We ran HSE06 on tetragonal V₂Ni₄Al₃Ga₃ in I4/mmm and found that its density of states within about 0.4 eV of the Fermi level is 0.353 states/eV per atom.